First-principles data

1. Fe4SrNaAs4 (#65), (010) facet: DFT-r2SCAN (remark: on (010), O next to Na and Sr, H to As, Na and Sr) r2SCAN H2O* dissociation barrier 0.43 eV, ETS for H2O dissociation in r2SCAN -0.42 eV